Computed values

Within rev-vdW-DF2 on r2SCAN+rVV10 geometries, one triplet O2 molecule in glassy SiO2 of low density (at the bottleneck of one simulation cell, centered 3.41 Å from the nearest atom of the unperturbed glass, shortest guest–host contact O···O 3.04 Å) (remark: not checked against measurements; the glass is a bond-switching model; the search can miss sites where the gas takes an electron or reacts; the top is approximate, as no saddle converged) is found to have an E_a for permeation (highest transition state on the easiest route through the glass vs. the free gas) of -0.13 eV and an E_a for diffusion (highest transition state on the easiest route through the glass vs. the most stable site) of 0.12 eV.
Within r2SCAN+rVV10, one Xe atom in methylated silica glass (SiCOH) with three Si atoms for every two methyl groups (simulation cell Si27C18O45H54) (one amorphous cell, at the diffusion path's bottleneck, nearest atom 2.39 Å from its center in the gas-free matrix, minimum penetrant–matrix distance Xe–H 2.91 Å) (remark: not checked against measurements; the glass is a bond-switching model) is found to have an E_a for permeation (highest transition state on the easiest route through the glass vs. the free gas) of 0.41 eV, an E_a for diffusion (highest transition state on the easiest route through the glass vs. the most stable site) of 0.64 eV and a ΔZPE (permeation barrier) of 0.01 eV.